Calculated properties

- the reaction Al(N(CH3)2)3Cl* → Al(N(CH3)2)3* + Cl* on Al-terminated Ni2Al3(10-11): RPBE//rev-vdW-DF2 (remark: this method puts whole depositions too far uphill) reaction energy (each species adsorbed separately) -0.86 eV
- H-transfer step from adsorbed C<sub>2</sub>H<sub>6</sub> to the Rh(100) surface, C<sub>2</sub>H<sub>6</sub>* → C<sub>2</sub>H<sub>5</sub>* + H*: RPBE//rev-vdW-DF2 (remark: not checked against measurements) reaction energy (each species adsorbed separately) 0.29 eV
- reaction CH<sub>2</sub>CHCH* + O* → CH<sub>2</sub>CHC* + OH* on the Pt(111) surface: r2SCAN+rVV10//rev-vdW-DF2 (remark: not checked against measurements) reaction energy (each species adsorbed separately) -0.13 eV
- reaction of adsorbed EtCp with adsorbed O to form cyclo[C(CH<sub>2</sub>CH<sub>2</sub>)CHCHCHCH]* and OH* on the Ir(100) surface: RPBE//rev-vdW-DF2 (remark: not checked against measurements) reaction energy (each species adsorbed separately) -0.17 eV
- reaction Hf(NH3)CpCl2* → Hf(NH2)CpCl2* + H* on Hf/N-terminated HfN(100): r2SCAN+rVV10//rev-vdW-DF2 (remark: this method puts whole depositions too far uphill) reaction energy (each species adsorbed separately) -2.10 eV
- fluorinated α-Al<sub>2</sub>O<sub>3</sub>(0001) with 15.3×10¹⁴ F/cm², ligand transfer F* + Al(CH3)3 → CH3* + AlF(CH3)2, which hands CH3 to a top Al atom (originally bonded to 3 O and 3 F; already with 1 CH3 in place of as many F), 1.37 nm² surface cell: RPBE//r2SCAN+rVV10 (remark: not checked against measurements; a surface atom is also pulled from its site; other bonds change too; the product has a lower form) reaction energy (from the separated reactants to the separated products) 1.52 eV, desorption energy of the gaseous product 0.89 eV
- bare GaN(10-10) slab, etch step (*N)2(*NH)GaF → the surface without it + GaF(g) (GaF leaving; once the site has reacted with 1 HF), 0.99 nm² surface cell: RPBE//r2SCAN+rVV10 (remark: not checked against measurements; it's only for a move to another site) reaction energy (to the adsorbed products, before desorption) 2.84 eV
- bare In0.5Ga0.5As(110), etch step (*AsH)(*Br)2GaBr → the surface without it + GaBr3(g) (GaBr3 leaving; once the site has reacted with 3 HBr), 1.46 nm² cell: HSE06-D3(BJ)//r2SCAN+rVV10 (remark: not checked against measurements; the alloy is an ordered stand-in) reaction energy (to the separated products) 1.98 eV
- amorphous SiC:H with a hydrogen content of 42 at.% (simulation cell Si<sub>40</sub>C<sub>44</sub>H<sub>60</sub>), reaction Si-CH3 + H2S → Si-SH + CH4 of one molecule with one Si-CH3 bond, one representative site: d(Si–C) = 1.88 Å, attacked Si neighbors 4 C, leaving C neighbors 3 H + 1 Si, ∠Si–C–X = 106°, 108°, 120° from this bond: rev-vdW-DF2 on r2SCAN+rVV10 geometries (remark: the same calculation in r2SCAN+rVV10 missed its lab check on reaction energies; the glass is a bond-switching model) reaction energy (from the free gas and the empty glass, with the by-product removed to the gas, negative if favourable) -0.86 eV
- reaction CpH* → (Cp)* + H* on Al/Cu-terminated η2-CuAl(001) (axes b < c < a): r2SCAN+rVV10//rev-vdW-DF2 (remark: not checked against measurements) reaction energy (each species adsorbed separately) 0.29 eV
- reaction CpH* → (Cp)* + H* on Ni-terminated δ-Ni2Si(100) (axes b < a < c) precovered with 15.3 Si per nm², surface cell area 1.05 nm²: r2SCAN+rVV10//rev-vdW-DF2 (remark: not checked against measurements; the surface itself rearranges) reaction energy (each species adsorbed separately) 0.42 eV
- elementary step *CH<sub>3</sub>NCH<sub>2</sub> → *CH<sub>3</sub>NCH + *H over Sc/Si-terminated ScSi(010) (lattice parameters ordered c < a < b): rev-vdW-DF2 (remark: not checked against measurements) reaction energy (each species adsorbed separately) 0.04 eV
- reaction CH3OH* → CH3* + OH* on Ru(0001) precovered with 1.3 cod per nm², 1.59 nm² cell, cod: 1,5-cyclooctadiene: RPBE//rev-vdW-DF2 (remark: not checked against measurements) reaction energy (each species adsorbed separately) -0.37 eV
- vitreous Sc<sub>2</sub>O<sub>3</sub>, reaction Sc-O + HF → Sc-F + H-O of one molecule with one Sc-O bond, for one 2.03 Å Sc–O linkage taken as typical, its attacked Sc having 6 bonds to O and its outgoing O bridging 4 Sc at 92°, 98° and 119° to the linkage: r2SCAN on r2SCAN+rVV10 geometries (remark: the same calculation in r2SCAN+rVV10 missed its lab check on reaction energies; a learned potential made the glass; other bonds change too; the search is unsure in glasses with a metal; the molecule falls apart with no barrier; the attacked bond doesn't fully break; includes a lasting rearrangement of the glass) reaction energy (from the free gas and the empty glass, negative if favourable) 0.02 eV
- Si<sub>2</sub>H<sub>6</sub>* → 2 SiH<sub>3</sub>* step on the Ni/Si-terminated NiSi(111) surface at a precoverage of 8.6 CO per nm², surface cell area 1.16 nm²: RPBE//rev-vdW-DF2 (remark: not checked against measurements; the surface itself rearranges; the layer rearranges into a higher form than its reference, and a lower one may exist) reaction energy (each species adsorbed separately) 0.03 eV
- SiCl<sub>2</sub>F<sub>2</sub>(ads) → SiClF<sub>2</sub>(ads) + Cl(ads) on CoSi<sub>2</sub>(110) with mixed Co/Si termination: rev-vdW-DF2 (remark: not checked against measurements) reaction energy (each species adsorbed separately) -0.86 eV